Calculated properties

Within r²SCAN, the (111) face of Y6In2N (Fm-3m) (22.1 Å thick film) is found to have a surface energy per unit area of 1.06 J/m². A substitutional Be impurity at the Sn site (Be_Sn) in A15 niobium-tin (Pm-3n) (site fraction 1/8) was studied in GGA-PBEsol, where its electronic density of states near the Fermi level (within about 0.4 eV) equals 1.150 states/eV per atom. 9R perovskite barium metasilicate was studied in TASK, where its electron effective mass equals 0.45 m_0. A substitutional Cr impurity at the Ni site (Cr_Ni) (4-fold site) in Ni2Mo3O8 (P6_3mc) (site fraction 1/4) was studied in PBEsol+SOC (remark: doubtful: the moment doesn't fit the electron count, so bands are partly filled on this k-mesh), where its total spin magnetic moment of the cell equals 9.025 μB, its maximum local spin moment equals 3.073 μB and its largest orbital moment magnitude on any atom equals 0.202 μB.